Simulation summary

According to r²SCAN+rVV10 shifted to the HSE06 gap, C13H16N2S in P-1, no. 2 has a principal refractive index at 589 nm (axis inclined 36° to c) of 1.71, a n(589 nm) at 36° from the a axis of 1.74 and a refractive index at 589 nm in a direction 23° from the b axis of 1.93. According to r²SCAN+rVV10 shifted to the HSE06 gap, CeTe2Br2 in C2/m, no. 12 has a principal refractive index at 589 nm (axis inclined 56° to c) of 1.05, a refractive index n_b at 589 nm of 2.49 and a n(589 nm) at 31° from the a axis of 3.35. At the r²SCAN+U shifted to the HSE06 gap level, MnS3O9 in Cc, no. 9 shows a principal refractive index at 589 nm (axis inclined 32° to c) of 1.59, a refractive index n_b at 589 nm of 1.64 and a n(589 nm) at 11° from the a axis of 1.72. According to r²SCAN shifted to the HSE06 gap, ScSeS in C2/m, no. 12 has a n(589 nm) at 10° from the a axis of 3.05, a refractive index n_b at 589 nm of 3.18 and a refractive index at 589 nm for light polarized nearly perpendicular to the ab plane of 3.93. According to r²SCAN+rVV10 shifted to the HSE06 gap, C16H10Br12 in P-1 has a refractive index at 589 nm in a direction 32° from the b axis of 1.88, a n(589 nm) at 30° from the a axis of 1.95 and a principal refractive index at 589 nm (axis inclined 17° to c) of 2.16. At the r²SCAN+rVV10 shifted to the HSE06 gap level, CsPd2S3 in R-3m, no. 166 shows an ordinary-ray index of refraction at a wavelength of 589 nm of 4.53 and a real part of the refractive index for E ∥ c at 589 nm of 2.83. At the r²SCAN shifted to the HSE06 gap level, VN in I41md, no. 109 shows an ordinary-ray index of refraction at a wavelength of 589 nm of 3.61 and a real part of the refractive index for E ∥ c at 589 nm of 4.78. According to r²SCAN shifted to the HSE06 gap, CaMgB14 in Imma, no. 74 has a refractive index at 589 nm for light polarized along a of 3.08, a refractive index n_b at 589 nm of 3.26 and a real part of the refractive index for E ∥ c at 589 nm of 3.08. According to r²SCAN+U shifted to the HSE06 gap, TlFeMo2O8 in Pnma, no. 62 has a refractive index at 589 nm for light polarized along a of 2.17, a refractive index n_b at 589 nm of 2.16 and a real part of the refractive index for E ∥ c at 589 nm of 2.18. At the r²SCAN+rVV10 shifted to the HSE06 gap level, Ba2BeNpS5 in Cmc21, no. 36 shows a refractive index at 589 nm for light polarized along a of 2.43, a refractive index n_b at 589 nm of 2.46 and a real part of the refractive index for E ∥ c at 589 nm of 2.31. According to r²SCAN+rVV10 shifted to the HSE06 gap, K2EuBr4 in Pbam, no. 55 has a refractive index at 589 nm for light polarized along a of 1.67, a refractive index n_b at 589 nm of 1.67 and a real part of the refractive index for E ∥ c at 589 nm of 1.69. According to r²SCAN shifted to the HSE06 gap, BaZnH4 in I41/amd has an ordinary-ray index of refraction at a wavelength of 589 nm of 2.10 and a real part of the refractive index for E ∥ c at 589 nm of 2.08. At the r²SCAN shifted to the HSE06 gap level, Ag2InGaO4 in P-3m1, no. 164 shows an ordinary-ray index of refraction at a wavelength of 589 nm of 2.32 and a real part of the refractive index for E ∥ c at 589 nm of 2.21. At the r²SCAN+U+rVV10 shifted to the HSE06 gap level, Ba2FeO3Br in P4/nmm, no. 129 shows an ordinary-ray index of refraction at a wavelength of 589 nm of 2.10 and a real part of the refractive index for E ∥ c at 589 nm of 2.07. According to r²SCAN+rVV10 shifted to the HSE06 gap, C15H10Cl2O2 in P-1 has a refractive index at 589 nm nearly parallel to a* of 1.56, a refractive index at 589 nm in a direction 39° from the b axis of 2.04 and a principal refractive index at 589 nm (axis inclined 35° to c) of 2.65. According to r²SCAN+rVV10 shifted to the HSE06 gap, Ca3As2P in P-62m, no. 189 has an ordinary-ray index of refraction at a wavelength of 589 nm of 2.86 and a real part of the refractive index for E ∥ c at 589 nm of 4.94. At the r²SCAN shifted to the HSE06 gap level, SrGeO3 in P21/c, no. 14 shows a refractive index at 589 nm for light polarized nearly perpendicular to the ab plane of 1.69, a refractive index n_b at 589 nm of 1.72 and a n(589 nm) at 3° from the a axis of 1.74. At the r²SCAN+U+rVV10 shifted to the HSE06 gap level, FrVOCl4 in C2, no. 5 shows a refractive index n_b at 589 nm of 1.86, a principal refractive index at 589 nm (axis inclined 43° to c) of 2.06 and a n(589 nm) at 23° from the a axis of 2.14. At the r²SCAN+rVV10 shifted to the HSE06 gap level, BiCl3 in Pnma, no. 62 shows a refractive index at 589 nm for light polarized along a of 2.29, a refractive index n_b at 589 nm of 2.32 and a real part of the refractive index for E ∥ c at 589 nm of 2.24. According to r²SCAN shifted to the HSE06 gap, AgPtF4 in I4/mcm, no. 140 has an ordinary-ray index of refraction at a wavelength of 589 nm of 2.73 and a real part of the refractive index for E ∥ c at 589 nm of 2.45. At the r²SCAN shifted to the HSE06 gap level, AcAgOSe in P4/nmm, no. 129 shows an ordinary-ray index of refraction at a wavelength of 589 nm of 2.76 and a real part of the refractive index for E ∥ c at 589 nm of 2.68. At the r²SCAN+rVV10 shifted to the HSE06 gap level, Np2ZrS6 in C2/m, no. 12 shows a principal refractive index at 589 nm (axis inclined 32° to c) of 3.25, a n(589 nm) at 33° from the a axis of 3.66 and a refractive index n_b at 589 nm of 4.03. According to r²SCAN+rVV10 shifted to the HSE06 gap, Ag3SbF8 in C222, no. 21 has a refractive index at 589 nm for light polarized along a of 1.61, a refractive index n_b at 589 nm of 1.61 and a real part of the refractive index for E ∥ c at 589 nm of 1.65. At the r²SCAN shifted to the HSE06 gap level, Ca5Si2As6 in Pbam, no. 55 shows a refractive index at 589 nm for light polarized along a of 3.76, a refractive index n_b at 589 nm of 3.64 and a real part of the refractive index for E ∥ c at 589 nm of 3.66. At the r²SCAN+U+rVV10 shifted to the HSE06 gap level, TiCl3 in C2/c, no. 15 shows a principal refractive index at 589 nm (axis inclined 25° to c) of 1.91, a refractive index at 589 nm in a direction 3° from the b axis of 1.98 and a n(589 nm) at 26° from the a axis of 2.10. According to r²SCAN+rVV10 shifted to the HSE06 gap, C15H9F5N2O in P-1 has a principal refractive index at 589 nm (axis inclined 31° to c) of 1.51, a refractive index at 589 nm in a direction 29° from the b axis of 1.90 and a n(589 nm) at 45° from the a axis of 2.91. According to r²SCAN+rVV10 shifted to the HSE06 gap, CsRbSiO2S in C2/m, no. 12 has a refractive index n_b at 589 nm of 1.70, a refractive index at 589 nm for light polarized nearly perpendicular to the ab plane of 1.72 and a n(589 nm) at 7° from the a axis of 1.80. At the r²SCAN+rVV10 shifted to the HSE06 gap level, Cs2AgCaBr5 in Cmc21, no. 36 shows a refractive index at 589 nm for light polarized along a of 1.80, a refractive index n_b at 589 nm of 1.78 and a real part of the refractive index for E ∥ c at 589 nm of 1.79. At the r²SCAN shifted to the HSE06 gap with spin–orbit coupling level, BiCuS2 in R-3m, no. 166 shows an ordinary-ray index of refraction at a wavelength of 589 nm of 3.70 and a real part of the refractive index for E ∥ c at 589 nm of 3.68. At the r²SCAN+rVV10 shifted to the HSE06 gap level, C9H18Cl4N3O2P3 in P-1 shows a n(589 nm) at 41° from the a axis of 1.65, a refractive index at 589 nm in a direction 52° from the b axis of 1.66 and a principal refractive index at 589 nm (axis inclined 43° to c) of 1.67. At the r²SCAN+rVV10 shifted to the HSE06 gap level, Fr5AgO2Te in P4/mmm shows an ordinary-ray index of refraction at a wavelength of 589 nm of 2.06 and a real part of the refractive index for E ∥ c at 589 nm of 2.14. According to r²SCAN+rVV10 shifted to the HSE06 gap, Ba2SiSe4 in Ama2, no. 40 has a refractive index at 589 nm for light polarized along a of 2.38, a refractive index n_b at 589 nm of 2.34 and a real part of the refractive index for E ∥ c at 589 nm of 2.40.